{"formula": "Ca2CdO3", "sg": "P-3m1", "case": "Cl substituting for O (next to 3 Ca and 3 Cd), site fraction 1/12", "xc": "DFT-HSE06", "remark": "doubtful", "cell spin magnetic moment [μB]": 0.500, "highest spin moment of any atom [μB]": 0.061}
{"formula": "HfGeO4", "sg": "P4/nbm", "case": "neutral Ge vacancy defect, simulation box of 48 atoms", "xc": "SOGGA11", "cell spin magnetic moment [μB]": 0.002, "highest spin moment of any atom [μB]": 0.000}
{"formula": "rock-salt SnSe", "sg": "Fm-3m", "case": "Nb substituting for Sn, 25% Nb", "xc": "optB88-vdW", "remark": "doubtful: the moment doesn't fit the electron count, so bands are partly filled on this k-mesh", "cell spin magnetic moment [μB]": 2.872, "highest spin moment of any atom [μB]": 2.327}
{"formula": "lithium niobite (LiNbO2)", "case": "Cd substituting for Nb, site fraction 1/8", "xc": "vdW-DF2", "remark": "doubtful", "cell spin magnetic moment [μB]": 0.216, "highest spin moment of any atom [μB]": 0.047}
{"formula": "Sc2TiSnN", "sg": "P4/mmm", "case": "Fe substituting for Sn, x_Fe = 12.5%", "xc": "DFT-PBEsol", "remark": "doubtful", "cell spin magnetic moment [μB]": 0.206}
{"formula": "Cr3Mn3Te8", "sg": "R-3m", "case": "S substituting for Te (next to 3 Cr and 1 Mn), 1 in 16", "xc": "DFT-HSE06", "cell spin magnetic moment [μB]": 46, "highest spin moment of any atom [μB]": 4.530}
{"formula": "Bi2O2Se", "sg": "I4/mmm", "case": "Nb substituting for Bi, site fraction 1/10", "xc": "r2SCAN+rVV10", "cell spin magnetic moment [μB]": 1.926, "highest spin moment of any atom [μB]": 0.953}
{"formula": "zircon-type ScAsO4", "sg": "I4_1/amd", "case": "Si substituting for As, x_Si = 25%", "xc": "r2SCAN+rVV10", "cell spin magnetic moment [μB]": 1, "highest spin moment of any atom [μB]": 0.196}
{"formula": "In4Ga3N7", "sg": "I-4m2", "case": "C substituting for N (site 1 of 4), 7.14% C", "xc": "AM05", "remark": "doubtful", "cell spin magnetic moment [μB]": 0.222, "highest spin moment of any atom [μB]": 0.090}
{"formula": "ilmenite-type ZnSiO3", "sg": "R-3", "case": "Mg substituting for Si, site fraction 1/14", "xc": "DFT-r2SCAN", "cell spin magnetic moment [μB]": 2, "highest spin moment of any atom [μB]": 0.138}
{"formula": "AgInGeS4", "sg": "I-4", "case": "Pb substituting for In, site fraction 1/5", "xc": "r2SCAN+rVV10", "cell spin magnetic moment [μB]": 1, "highest spin moment of any atom [μB]": 0.140}
{"formula": "SrNi4Cu8", "sg": "I4/mmm", "case": "Co substituting for Cu (9-fold site), x_Co = 6.25%", "xc": "DFT-PBEsol", "remark": "doubtful", "cell spin magnetic moment [μB]": 2.109}
{"formula": "MgCdSSe", "sg": "Cm", "case": "neutral Mg vacancy (next to 3 S and 1 Se), 36-atom cell", "xc": "DFT-PBEsol", "remark": "doubtful: the moment doesn't fit the electron count, so bands are partly filled on this k-mesh", "cell spin magnetic moment [μB]": 0.765, "highest spin moment of any atom [μB]": 0.119}
{"formula": "Cd3AsCl2Br", "sg": "Pm", "case": "neutral Cl vacancy defect (2-fold site), simulation box of 28 atoms", "xc": "DFT-PBEsol", "cell spin magnetic moment [μB]": 0.999, "highest spin moment of any atom [μB]": 0.142}
{"formula": "Fr2ZnF4", "sg": "I4/mmm", "case": "S substituting for F (next to 1 Zn), site fraction 1/20", "xc": "DFT-PBEsol", "cell spin magnetic moment [μB]": 1, "highest spin moment of any atom [μB]": 0.538}
{"formula": "Na2FeSe2", "sg": "Ibam", "case": "neutral Se vacancy defect, simulation box of 30 atoms", "xc": "DFT-r2SCAN", "remark": "not the ground state", "cell spin magnetic moment [μB]": 22, "highest spin moment of any atom [μB]": 3.361}